CoSi2 [Fm-3m], dissolved Ru, rich limits set by the pure elements or spontaneous vacancies, ignoring other compounds; r2SCAN (remark: this method missed its lab check; this route is in doubt); activation energy for Co-vacancy-mediated diffusion at equilibrium under Co-rich conditions, referenced to the most stable site 5.33 eV; equilibrium activation energy Q for diffusion via Co vacancies in the Si-rich limit, measured from its lowest-energy site 2.97 eV